Calculated properties

formula; symmetry; functional; energy of mixing from Ta2O5 and Nb2O5 in the Pbam structure [meV/atom]
NbTaO₅; Pmc2₁, orthorhombic; MACE-MPA-0 (machine-learned potential); 0.259